platinum palladium silicide PtPdSi2 (Pmn2_1), Ga substitutional on Si (GaSi) (site 2 of 2), 25% Ga-doped | GGA-PBEsol | average DOS within approximately ±0.4 eV of the Fermi level 0.231 states/eV per atom
ordered Sn0.4Si0.6 (R3m) | GGA-PBEsol | average DOS within approximately ±0.4 eV of the Fermi level 0.145 states/eV per atom
TaNbCN (P3) | GGA-PBE | average DOS within approximately ±0.4 eV of the Fermi level 0.363 states/eV per atom
hafnium titanium aluminum nitride Hf2Ti2AlN3 (P6_3/mmc), As substitutional on N (AsN) (next to 6 Hf), 16.7% As-doped | RPBE | average DOS within approximately ±0.4 eV of the Fermi level 0.363 states/eV per atom
ZrHfCN (P4/mmm), neutral C vacancy (VC), 32-atom simulation cell | GGA-PBEsol | average DOS within approximately ±0.4 eV of the Fermi level 0.249 states/eV per atom
IrRh2 intermetallic (P-3m1), Ag substitutional on Ir (AgIr), biaxial ε_∥ = -1.6% in (0001) ({111} in cubic indices), 25% Ag | BLYP | average DOS within approximately ±0.4 eV of the Fermi level 1.356 states/eV per atom
TaMo3S6Se2 (Pm), Cl substitutional on S (ClS) (site 2 of 6), sublattice concentration 1/12 | GFN1-xTB (tight binding) | average DOS within approximately ±0.4 eV of the Fermi level 0.200 states/eV per atom
W3NbS7Se (P3m1), Sb substituting for S (site 5 of 7), 14.3% Sb | GFN1-xTB (tight binding) (remark: doubtful: it relaxed to a cell whose proportions differ from the given one's by over 8%) | average DOS within approximately ±0.4 eV of the Fermi level 0.427 states/eV per atom
hafnium magnesium boride HfMgB4 (Immm) | GGA-PBE | average DOS within approximately ±0.4 eV of the Fermi level 0.205 states/eV per atom | intraband plasma frequency ω_p (isotropic average) 4.677 eV | direction-averaged ρλ 14.39 10⁻¹⁶ Ω m² | formation energy referenced to the P6/mmm phases of MgB2 and HfB2 54.33 meV atom⁻¹
hafnium germanide Hf2Ge (I4/mcm), neutral Ge vacancy (VGe), 24-atom simulation cell | GGA-PBEsol | average DOS within approximately ±0.4 eV of the Fermi level 0.539 states/eV per atom
tetragonal WSi2, As substitutional on Si (AsSi), 5.56% As-doped | GGA-PBE | average DOS within approximately ±0.4 eV of the Fermi level 0.174 states/eV per atom
HfSiTe (P4/nmm), I substituting for Te, 1 in 8 | rev-vdW-DF2 | average DOS within approximately ±0.4 eV of the Fermi level 0.242 states/eV per atom
Si2CGe (P3m1), Sb substitutional on Ge (SbGe), sublattice concentration 1/9 | r²SCAN | average DOS within approximately ±0.4 eV of the Fermi level 0.192 states/eV per atom
InGaAlBSb4 (Cm) | GGA-PBEsol | average DOS within approximately ±0.4 eV of the Fermi level 0.127 states/eV per atom
TaNbP2 (Cm), neutral P vacancy (site 6 of 6), 36-atom cell | r²SCAN | average DOS within approximately ±0.4 eV of the Fermi level 0.284 states/eV per atom
ordered Ga0.25Al0.75As (P2/m), Pb substitutional on Al (PbAl) (site 3 of 3), sublattice concentration 1/12 | PBE+D3(BJ) | average DOS within approximately ±0.4 eV of the Fermi level 0.358 states/eV per atom